* tetragonal InAlPSb (P4̄m2), Si substituting for P (next to 4 Al), 1 out of 8: DFT-PBEsol substitution energy 1.6 eV
* trigonal Ga₄Se₃S (P3m1), Zn substituting for Ga (site 2 of 4), 1 out of 16: DFT (LDA) (remark: doubtful: it includes the strain energy of another functional's geometry) substitution energy 0.4 eV